crystal	symmetry	method	result
In<sub>2</sub>CuCa	No. 63	DFT-HSE06	near-Fermi-level density of states (DOS, window half-width ≈ 0.4 eV) 0.263 states/eV per atom
Ba2Pt2In	C2/c	DFT-PBEsol	heat of formation -0.73 eV/atom